Calculated properties

- cubic SrTiO₃ [Pm-3m]: B3LYP (remark: the highest polar mode's) zone-center transverse-optic mode frequency ωTO 522 cm-1